Computed values

With HSE06 on r2SCAN+rVV10 geometries, we obtain for TiO$_2$ in its rutile form ((101)-oriented film under +0.5% biaxial strain, space group P1) (remark: not checked against measurements; its symmetry isn't settled) a computed band gap of 3.4 eV.
Calculations on the gas-phase dissociative electron attachment e⁻ + NiOF → NiO⁻ + F with ωB97M-V//ωB97X-D3(BJ) (remark: not checked against measurements; a ground state's spin is unsure) yield a thermochemical threshold energy at 0 K of 3.13 eV.
With DLPNO-CCSD(T)/CBS//B3LYP-D4 plus ωB97M-V/SMD solvation with no outer waters, we obtain for the aqueous equilibrium [WO3(OH)]⁻ + C2H4O2 + H2O ⇌ [WO2(C2H3O2)(OH)2(H2O)]⁻ (ligand, in any protonation state: acetate) (remark: not checked against measurements, and ωB97M-V/SMD's mean absolute error on binding constants is 8.1 log units) a log10 of the equilibrium constant at 25 °C of -2.6.
Calculations on Gd,Ce-codoped polar orthorhombic (Pca2_1) Hf$_{0.5}$Zr$_{0.5}$O$_2$ with Gd on 6.25% and Ce on 3.12% of the cation sites and compensating vacancies on 1.56% of the O sites (stress-free, one Zr$_{15}$Hf$_{14}$Gd$_2$CeO$_{63}$ SQS, homogeneous ferroelectric reversal along the tetragonal-mediated path) with r2SCAN meta-GGA (remark: the same calculation in r2SCAN+rVV10 missed its lab check; real films switch at far lower fields) yield an intrinsic coercive field from the path's steepest slope (forward) of 9.9 MV/cm and an intrinsic coercive field from the path's steepest slope (backward) of 6.0 MV/cm.